DFT results

Compound, Symmetry, Method, Result
LiAlB2O5, C2/c, Boltzmann equation in r2SCAN, wave-like tunneling fraction of the lattice thermal conductivity at 300 K from the Boltzmann transport equation with r2SCAN 24 %; maximum-to-minimum directional phonon thermal conductivity ratio at 300 K from the r²SCAN functional 1.4; r2SCAN average phonon linewidth-to-frequency ratio at 300 K 3.6 %
AlTaO4, C2/m, r²SCAN, "wave-like tunneling fraction of the lattice thermal conductivity at 300 K from the Boltzmann transport equation with r2SCAN 2 %; max-to-min anisotropy ratio of the phonon thermal conductivity at 300 K from r²SCAN BTE calculations 1.53; smallest principal value of the lattice thermal conductivity tensor at 300 K from the Boltzmann transport equation with r²SCAN 14.98 W/m·K; mean relative phonon linewidth at 300 K (BTE, r2SCAN) 1.3 %; max. principal κ_L (300 K, BTE, r2SCAN) 22.98 W/m·K; r2SCAN BTE mean free path Λ_50 at 50% thermal conductivity accumulation at 300 K 100.9 nm"
La2O2BrCl, P4mm, Boltzmann equation in r2SCAN, "wave-like tunneling fraction of the lattice thermal conductivity at 300 K from the Boltzmann transport equation with r2SCAN 3 %; r²SCAN-calculated mean κ_ph at 300 K 4.04 W/m·K; max-to-min anisotropy ratio of the phonon thermal conductivity at 300 K from r²SCAN BTE calculations 4.45; smallest principal value of the lattice thermal conductivity tensor at 300 K from the Boltzmann transport equation with r²SCAN 1.22 W/m·K; mean relative phonon linewidth at 300 K (BTE, r2SCAN) 2.0 %"
Hg2GeS4, Pmn2_1, r²SCAN, "wave-like tunneling fraction of the lattice thermal conductivity at 300 K from the Boltzmann transport equation with r2SCAN 19 %; max-to-min anisotropy ratio of the phonon thermal conductivity at 300 K from r²SCAN BTE calculations 1.05; smallest principal value of the lattice thermal conductivity tensor at 300 K from the Boltzmann transport equation with r²SCAN 0.56 W/m·K; mean relative phonon linewidth at 300 K (BTE, r2SCAN) 5.6 %; max. principal κ_L (300 K, BTE, r2SCAN) 0.59 W/m·K; r2SCAN BTE mean free path Λ_50 at 50% thermal conductivity accumulation at 300 K 35.6 nm"
PdF4, Fdd2, r²SCAN, "wave-like tunneling fraction of the lattice thermal conductivity at 300 K from the Boltzmann transport equation with r2SCAN 6 %; maximum-to-minimum directional phonon thermal conductivity ratio at 300 K from the r²SCAN functional 1.9; lowest directional κ_L at 300 K (r2SCAN) 2.74 W/m·K; r2SCAN average phonon linewidth-to-frequency ratio at 300 K 2.3 %; max. principal κ_L (300 K, BTE, r2SCAN) 5.29 W/m·K; r2SCAN BTE mean free path Λ_50 at 50% thermal conductivity accumulation at 300 K 18.0 nm"
phenakite-type Li2BeF4, -, Boltzmann equation in r2SCAN, "wave-like tunneling fraction of the lattice thermal conductivity at 300 K from the Boltzmann transport equation with r2SCAN 19 %; r²SCAN-calculated mean κ_ph at 300 K 3.6 W/m·K; max-to-min anisotropy ratio of the phonon thermal conductivity at 300 K from r²SCAN BTE calculations 1.31; smallest principal value of the lattice thermal conductivity tensor at 300 K from the Boltzmann transport equation with r²SCAN 3.27 W/m·K; mean relative phonon linewidth at 300 K (BTE, r2SCAN) 2.2 %"
Cu6TaVSe8, P-4m2, r²SCAN, "wave-like tunneling fraction of the lattice thermal conductivity at 300 K from the Boltzmann transport equation with r2SCAN 1 %; maximum-to-minimum directional phonon thermal conductivity ratio at 300 K from the r²SCAN functional 1.0; lowest directional κ_L at 300 K (r2SCAN) 5.17 W/m·K; r2SCAN average phonon linewidth-to-frequency ratio at 300 K 2.1 %; max. principal κ_L (300 K, BTE, r2SCAN) 5.41 W/m·K; r2SCAN BTE mean free path Λ_50 at 50% thermal conductivity accumulation at 300 K 132.2 nm"
orthorhombic perovskite CaTiO3, -, r²SCAN, "wave-like tunneling fraction of the lattice thermal conductivity at 300 K from the Boltzmann transport equation with r2SCAN 42 %; max-to-min anisotropy ratio of the phonon thermal conductivity at 300 K from r²SCAN BTE calculations 1.15; smallest principal value of the lattice thermal conductivity tensor at 300 K from the Boltzmann transport equation with r²SCAN 2.94 W/m·K; mean relative phonon linewidth at 300 K (BTE, r2SCAN) 6.1 %; max. principal κ_L (300 K, BTE, r2SCAN) 3.38 W/m·K; r2SCAN BTE mean free path Λ_50 at 50% thermal conductivity accumulation at 300 K 1.5 nm"
Li2HfF6, P-31m, Boltzmann equation in r2SCAN, "wave-like tunneling fraction of the lattice thermal conductivity at 300 K from the Boltzmann transport equation with r2SCAN 12 %; r²SCAN-calculated mean κ_ph at 300 K 3.31 W/m·K; max-to-min anisotropy ratio of the phonon thermal conductivity at 300 K from r²SCAN BTE calculations 1.23; smallest principal value of the lattice thermal conductivity tensor at 300 K from the Boltzmann transport equation with r²SCAN 3.08 W/m·K; mean relative phonon linewidth at 300 K (BTE, r2SCAN) 5.0 %"
κ-Na2Si2O5, -, Boltzmann equation in r2SCAN, wave-like tunneling fraction of the lattice thermal conductivity at 300 K from the Boltzmann transport equation with r2SCAN 20 %; r²SCAN-calculated mean κ_ph at 300 K 3.11 W/m·K; max-to-min anisotropy ratio of the phonon thermal conductivity at 300 K from r²SCAN BTE calculations 2.85; smallest principal value of the lattice thermal conductivity tensor at 300 K from the Boltzmann transport equation with r²SCAN 1.60 W/m·K; r2SCAN average phonon linewidth-to-frequency ratio at 300 K 2.8 %
SrLa2S2F4, I4/mmm, Boltzmann equation in r2SCAN, "wave-like tunneling fraction of the lattice thermal conductivity at 300 K from the Boltzmann transport equation with r2SCAN 9 %; r²SCAN-calculated mean κ_ph at 300 K 3.77 W/m·K; max-to-min anisotropy ratio of the phonon thermal conductivity at 300 K from r²SCAN BTE calculations 1.26; smallest principal value of the lattice thermal conductivity tensor at 300 K from the Boltzmann transport equation with r²SCAN 3.21 W/m·K; mean relative phonon linewidth at 300 K (BTE, r2SCAN) 4.1 %"
CuPS3, P4_2/mnm, r²SCAN, "wave-like tunneling fraction of the lattice thermal conductivity at 300 K from the Boltzmann transport equation with r2SCAN 4 %; max-to-min anisotropy ratio of the phonon thermal conductivity at 300 K from r²SCAN BTE calculations 1.07; smallest principal value of the lattice thermal conductivity tensor at 300 K from the Boltzmann transport equation with r²SCAN 3.14 W/m·K; mean relative phonon linewidth at 300 K (BTE, r2SCAN) 3.0 %; max. principal κ_L (300 K, BTE, r2SCAN) 3.34 W/m·K; r2SCAN BTE mean free path Λ_50 at 50% thermal conductivity accumulation at 300 K 91.0 nm"
Bi2SiO5, Cmc2_1, Boltzmann equation in r2SCAN, "wave-like tunneling fraction of the lattice thermal conductivity at 300 K from the Boltzmann transport equation with r2SCAN 23 %; r²SCAN-calculated mean κ_ph at 300 K 1.93 W/m·K; max-to-min anisotropy ratio of the phonon thermal conductivity at 300 K from r²SCAN BTE calculations 3.02; smallest principal value of the lattice thermal conductivity tensor at 300 K from the Boltzmann transport equation with r²SCAN 1.04 W/m·K; mean relative phonon linewidth at 300 K (BTE, r2SCAN) 4.2 %"
CoSbS, P2_13, r²SCAN, "wave-like tunneling fraction of the lattice thermal conductivity at 300 K from the Boltzmann transport equation with r2SCAN 1 %; max-to-min anisotropy ratio of the phonon thermal conductivity at 300 K from r²SCAN BTE calculations 1.00; smallest principal value of the lattice thermal conductivity tensor at 300 K from the Boltzmann transport equation with r²SCAN 14.68 W/m·K; mean relative phonon linewidth at 300 K (BTE, r2SCAN) 0.4 %; max. principal κ_L (300 K, BTE, r2SCAN) 14.68 W/m·K; r2SCAN BTE mean free path Λ_50 at 50% thermal conductivity accumulation at 300 K 80.8 nm"
Li4CrO5, C2/c, Boltzmann equation in r2SCAN, "wave-like tunneling fraction of the lattice thermal conductivity at 300 K from the Boltzmann transport equation with r2SCAN 8 %; r²SCAN-calculated mean κ_ph at 300 K 7.6 W/m·K; max-to-min anisotropy ratio of the phonon thermal conductivity at 300 K from r²SCAN BTE calculations 2.15; smallest principal value of the lattice thermal conductivity tensor at 300 K from the Boltzmann transport equation with r²SCAN 5.43 W/m·K; mean relative phonon linewidth at 300 K (BTE, r2SCAN) 2.7 %"
NaNdS2, R-3m, Boltzmann equation in r2SCAN, "wave-like tunneling fraction of the lattice thermal conductivity at 300 K from the Boltzmann transport equation with r2SCAN 3 %; r2SCAN BTE lattice thermal conductivity at 300 K, averaged over x, y and z 3.36 W/m·K; maximum-to-minimum directional phonon thermal conductivity ratio at 300 K from the r²SCAN functional 2.3; lowest directional κ_L at 300 K (r2SCAN) 1.78 W/m·K; r2SCAN average phonon linewidth-to-frequency ratio at 300 K 2.6 %"